DFT results

With mBEEF, we obtain for GaAl2P3 in C2221 a calculated smallest direct gap of 2.201 eV.

With HSEsol, we obtain for the (010) surface of ordered Mg0.5Zn0.5Se in Pmc21 (slab thickness = 21.3 Å) a calculated smallest direct gap of 2.879 eV.

Calculations on zirconium orthogermanate in P21/c with HSE06 yield a calculated smallest direct gap of 4.317 eV.

With HSE06, we obtain for the (11-20) surface of In3Al2N4As in R3m (7.0 Å film) a calculated smallest direct gap of 0.917 eV.